Calculated properties

Calculations on the ordered W0.5Mo0.5GeSi (010) surface (space group Cmmm, #65) (12.1 Å film) with DFT (PBE) yield a density of states within about 0.2 eV of the Fermi energy of 0.431 states/eV per atom.
With DFT (PBE), we obtain for the Ti4CN (100) surface (space group Cmmm, #65) (14.1 Å film) a density of states within about 0.2 eV of the Fermi energy of 0.802 states/eV per atom.
With SCAN, we obtain for the (001) surface of MnP-type PtGe (space group Pnma) (9.2 Å film) (remark: doubtful) a density of states within about 0.2 eV of the Fermi energy of 0.426 states/eV per atom.
With DFT-LDA, we obtain for the KNi2Se2 (101) surface (space group I4/mmm, #139) (11.1 Å film) a density of states within about 0.2 eV of the Fermi energy of 1.117 states/eV per atom.
With DFT (PBE), we obtain for the NaLaNi2O4 (010) surface (space group Amm2, #38) (9.1 Å film) a density of states within about 0.2 eV of the Fermi energy of 0.355 states/eV per atom, a DOS spin polarization near E_F of -22.84 % and a maximum atom-resolved spin moment of 0.537 Bohr magnetons.
With DFT (PBEsol), we obtain for the (110) surface of CoNiSi2 (space group Pmc21) (8.2 Å film) a density of states within about 0.2 eV of the Fermi energy of 0.417 states/eV per atom.
With DFT (PBE), we obtain for the WGeSi (110) surface (space group I4mm, #107) (11.6 Å film) a density of states within about 0.2 eV of the Fermi energy of 0.602 states/eV per atom.
Calculations on the (110) surface of IrSn2 (space group Fm-3m) (11.2 Å film) with DFT (PBEsol) (remark: doubtful) yield a density of states within about 0.2 eV of the Fermi energy of 0.523 states/eV per atom.
Calculations on the La2AgCuSi2 (11-20) surface (space group P-6m2, #187) (6.4 Å film) with DFT (PBEsol) yield a density of states within about 0.2 eV of the Fermi energy of 0.819 states/eV per atom.
Calculations on a free-standing 2D crystal of TiSnS2Se2 (space group P2/m, #10) (1 layer) with MS2 yield a density of states within about 0.2 eV of the Fermi energy of 0.174 states/eV per atom.
Calculations on a (0001) film of Au2InGa2 (about 13 Å thick (on the ordered crystal's own axes)) with r2SCAN meta-GGA yield a density of states within about 0.2 eV of the Fermi energy of 0.327 states/eV per atom.
Calculations on the (110) surface of PtInGa (space group F-43m) (11.1 Å film) with DFT (PBEsol) (remark: doubtful) yield a density of states within about 0.2 eV of the Fermi energy of 0.482 states/eV per atom.